With RPBE//r2SCAN+rVV10, we obtain for the reaction N-SiH2Cl* + H → N-SiHCl* + H2 (hydrogen abstraction by a radical; following N-H* + SiH2Cl2 → N-SiH2Cl* + HCl; the grafted Si is bonded to one NH of the surface) on β-Si₃N₄ (0001) surface with NH₂ and NH densities of 6.0 and 6.0 nm⁻², respectively (lateral cell area of 1.50 nm²) (remark: not checked against measurements) an activation barrier (from the adsorbed state) of -0.04 eV, a transition-state energy (relative to the separated reactants) of 0.08 eV, a reverse barrier (from the adsorbed products) of 0.85 eV and an overall barrier (largest rise from any state to a later one, desorption included) of 0.12 eV.

With r2SCAN + T-matrix and Boltzmann transport, we obtain for a N dopant on a P site (NP) in zinc-blende AlP (F4̄3m) (charge-neutral) (remark: this method missed its lab check) a lattice thermal conductivity at 300 K (1e17 defects/cm³) of 106 W/(m K), a lattice thermal conductivity at 300 K (1e18 defects/cm³) of 105 W/(m K), a lattice thermal conductivity at 300 K (1e19 defects/cm³) of 98.7 W/(m K), a lattice thermal conductivity at 300 K (1e20 defects/cm³) of 71.2 W/(m K) and a lattice thermal conductivity at 300 K (1e21 defects/cm³) of 35.1 W/(m K).

Calculations on the reaction Cl* + H* → HCl(g) (recombinative desorption) at neighbouring atoms of two dimers in one row (Si-Cl and Si-H) on otherwise H-covered Si0.75Ge0.25(001)-2×1 (2.41 nm² cell) with r2SCAN+rVV10 (remark: one random arrangement of the alloy; the saddle may be that of another motion) yield a zero-point correction to the activation barrier of -0.05 eV.

With r2SCAN+rVV10 + spin-orbit coupling, we obtain for vacancy–substitutional complex V_Te–Zr_Mo in a freestanding 2H-MoTe₂ sheet (remark: such values missed their lab check) a transition level above valence band (-1/-2) of 1.02 eV, a transition level below conduction band (-1/-2) of 0.02 eV and a transition level relative to the vacuum level (-1/-2) of -3.93 eV.

With scalar-relativistic Hartree-Fock, we obtain for a two-atom system of uncharged Fe and Pb in free space (lowest-energy state found, zero impact parameter, as a function of c.m. collision energy) (remark: not checked against measurements; lacks spin-orbit coupling, which matters here) a distance of closest approach (at 1 eV) of 2.209 Å, a distance of closest approach (at 3 eV) of 2.025 Å, a distance of closest approach (at 10 eV) of 1.754 Å, a distance of closest approach (at 30 eV) of 1.471 Å, a distance of closest approach (at 100 eV) of 1.169 Å and a distance of closest approach (at 300 eV) of 0.902 Å.

Calculations on the monocation [Co(C₃H₆NO₂)(H₂O)₄]⁺ in water solution (octahedral, quartet, ligand bound by 1 amine N and 1 carboxyl O; ligand, in any protonation state: L-alaninate) with B3LYP-D4/C-PCM with no outer waters yield a highest harmonic wavenumber of 3833 cm-1.

Calculations on a C atom (bonded to 3 H and N; one of 2 alike) of intact adsorbed SiH3(NMe2) on bare Si(100) slab with p(2×2) dimer buckling (0.85 nm⁻² coverage) with r2SCAN on r2SCAN+rVV10 geometries (remark: at best metastable, as a reacted form is lower) yield a Bader charge of C (ground state) of 0.28 e, a Bader charge of C (with the core hole, counting its charge) of -0.81 e and an adsorbate's gain of Bader electrons with the core hole (which overstates the charge transfer) of 0.26.

Calculations on the gas-phase reaction RuCp2 → Ru(cyclo[CCHCHCHCH])Cp + H with RPBE//PBE0-D3(BJ) (remark: not checked against measurements) yield a reaction enthalpy at 298 K of 440.8 kJ/mol.

With hybrid DFT (HSE06), we obtain for an O vacancy with added N near the interface of amorphous Al2O3 on amorphous InGaZn4O7 (1.9 Å into the amorphous Al2O3 from interface 1) (remark: one site in one model; this method missed its lab check) a transition level above valence band of amorphous InGaZn4O7 (0/-1) of 1.90 eV.

Calculations on the reaction tBuCOOH → O2CtBu* + H* (by O-H scission; tBuCOOH = pivalic acid) on Ru(0001) (clean surface) (1.01 nm² periodic slab, gas held at 10 Pa) with transition-state theory on r2SCAN+rVV10 (remark: this method missed its lab check on sticking probabilities; assumes that the H is carried off) yield a log10 of the net rate per site in s⁻¹, ignoring competing reactions (150 °C) of 4.4, a log10 of the net rate per site in s⁻¹, ignoring competing reactions (250 °C) of 4.4, a log10 of the net rate per site in s⁻¹, ignoring competing reactions (350 °C) of 4.3 and a log10 of the net rate per site in s⁻¹, ignoring competing reactions (450 °C) of 4.3.

With DFT (r2SCAN), we obtain for a Ga atom (bonded to 4 O; 3.93 Å from the defect) at an O vacancy holding one H (charge +1; as H on metal; the missing O was bonded to 2 In and 1 Zn; nearest metals In at 2.1 Å, Zn at 2.5 Å, In at 2.6 Å, Zn at 2.9 Å and Zn at 3.7 Å) in reduced-density amorphous InGaZnO₄ (ρ = 4.75 g cm⁻³) (remark: such values missed their lab check; a learned potential made the glass) a quadrupole coupling C_Q of ⁷¹Ga of 17.7 MHz and a field-gradient asymmetry η of 0.35.

With r2SCAN+rVV10, we obtain for Ni(111) with adsorbed HCl and no other surface species or termination layer (associative (non-dissociative) adsorption at 1.20 nm⁻²) (remark: at best metastable, as a reacted form is lower in r2SCAN+rVV10) a deformation energy of the surface of 0.04 eV, a deformation energy of the adsorbate of 0.00 eV, an interaction energy of the deformed adsorbate and surface of -0.36 eV, a nonlocal dispersion term of the adsorption energy of -0.17 eV, a zero-point energy change on adsorption of 0.02 eV and a highest harmonic wavenumber of the adsorbate of 2775 cm-1.

With rev-vdW-DF2, we obtain for CH₃CHO adsorption on Ni-terminated δ-Ni₂Si(100), axes ordered b < a < c (remark: this method missed its lab check) an adsorption energy (negative if bound) of -0.94 eV and a formation energy (against CH4(g), H2O(g) and H2(g)) of 1.60 eV.

Calculations on an Al atom (bonded to F and 2 C, and to O of the surface) of intact adsorbed AlMe2F on hydroxylated α-Al2O3(0001), with 15.3 bridging OH per nm² (coverage 0.73 per nm²) with HSE06 ΔSCF on r2SCAN+rVV10 geometries (remark: its lab check passed, but had no case like this; its calibration, in a metal, may not carry over) yield a core-level Al 2p3/2 binding energy (from the vacuum level of the adsorbate-free surface, calibrated to one measured line) of 77.63 eV.

Calculations on the etch step *AgCl + *Cl → AgCl2(g) (the Ag is an adatom, and takes Cl from the terrace) on Ag(111) with 3.5 Cl/nm² on the terrace (A = 1.15 nm² per surface cell) with r2SCAN+rVV10 (remark: not checked against measurements; the open-shell product is less sure; the product is barely a minimum) yield a desorption energy of the gaseous product of 3.67 eV.

With PBE0-D3(BJ) on r2SCAN+rVV10 geometries, we obtain for the reaction Si-O + HBr → Si-Br + H-O of one molecule with one Si-O bond in Si₃₂C₁₆O₄₈H₃₂ model of organosilicate glass (SiCOH) in which one bridge in four is CH₂ (attack on Si bonded to 4 O, cleaving one 1.62 Å bond to O that bridges 2 Si at 131°, site chosen for low product energy) (remark: barely checked against measurements; the glass is a bond-switching model; probably about 0.2 eV too low, to judge by coupled cluster on molecules; the highest of 2 saddles) a transition-state energy (relative to the free gas and the empty glass) of 1.43 eV and an activation barrier (from the molecule's lowest state beside the bond) of 1.93 eV.

Calculations on an unsupported 5-cation-layer ZrO₂ (111) slab cleaved from the monoclinic P21/c phase (zero adsorbate coverage) with r2SCAN+rVV10 (remark: the same calculation in HSE06 missed its lab check; the k-mesh can miss a band edge) yield an ionisation energy (from the bulk band edge, mean of both faces) of 7.20 eV.

Calculations on the reaction ZrF₂Cl⁺(g) → ZrFCl⁺(g) + F(g) with ωB97M-V//ωB97X-D3(BJ) (remark: not checked against measurements) yield a dissociation energy at 0 K of 6.14 eV.

Calculations on the vacancy-F pair (VZn–FO) in wurtzite ZnO (P6₃mc) (charge 0, spin 1/2, about C1 symmetry, nucleus: Zn with 4 O at 1.94 to 2.00 Å, 2.0 Å from the atom with the most spin, the lower in isotropic coupling's size of 2 such) with hybrid DFT (HSE06) yield a quadrupole coupling eQVzz/h of ⁶⁷Zn of 17.2 MHz, a field-gradient asymmetry η of 0.47, a net spin on the atom (in its Voronoi cell) of 0.005 electrons, a net s spin on the atom (in its PAW sphere) of -0.005 electrons, a net p spin on the atom (in its PAW sphere) of -0.006 electrons and a net d spin on the atom (in its PAW sphere) of 0.016 electrons.

Calculations on Mn on Ti's site in anatase TiO2 (I41/amd) (in its lowest form at each charge) with hybrid DFT (HSE06) (remark: not checked against measurements) yield a transition level above valence band (0/-1) of 2.38 eV, a pressure coefficient of the transition level's height above the valence band (0/-1) of 34 meV/GPa and a pressure coefficient of the transition level's depth below the conduction band (0/-1) of -35 meV/GPa.

With DFT (r2SCAN), we obtain for an O atom (bonded to 4 In; 3.06 Å from the defect) at interstitial H (charge -1; as a hydroxyl; nearest metals In at 2.4 Å, In at 2.6 Å, In at 2.7 Å, In at 2.8 Å and Ga at 3.1 Å) in amorphous In-Ga oxide (In:Ga = 2:1) (remark: not checked against measurements; a learned potential made the glass; metals trap two of the electrons, and in HSE06 such forms are almost never as stable as charge +1; without the cell's charged background, about 0.2 eV higher per unit of positive charge; with the core hole its sign may differ) an initial-state O 1s binding-energy shift (relative to its element's mean in the defect-free film) of -0.10 eV and an initial-state O 1s binding-energy shift (relative to the same atom without the defect) of 0.19 eV.

Calculations on Ta in an interstitial position (Taᵢ) in zinc-blende InP (F4̄3m) with r2SCAN+rVV10 (remark: this charge state isn't settled) yield a Bader charge of the Ta atom (defect charge +5) of 1.62 e, a Bader charge of the Ta atom (defect charge +2) of 1.20 e and a Bader charge of the Ta atom (defect charge +1) of 1.07 e.

With rev-vdW-DF2, we obtain for iridium-doped penta-PdSe₂ monolayer, iridium on the palladium site, free-standing a most stable charge with Fermi level in mid gap of 0.00 e.

With scalar-relativistic CCSD(T), we obtain for a two-atom system of uncharged Ba and Pb in free space (lowest-energy state found, zero impact parameter, as a function of c.m. collision energy) (remark: not checked against measurements; less sure, as one determinant describes the pair poorly) a distance of closest approach (at 1000 eV) of 0.796 Å.